{"formula": "Si(100)-(2×1), with one NH2 and one H on each dimer, and every NH2 on the same side of the row", "case": "tricarbonyl(trimethylenemethane)ruthenium adsorbed on a full inhibitor layer of butanethiol (bound by BuSH + NH2* → C4H9S* + NH3; 3.4 per nm²), 1.18 nm² cell", "xc": "rev-vdW-DF2//r²SCAN+rVV10", "remark": "not checked against measurements", "molecular adsorption energy (negative if bound) [eV]": -0.41}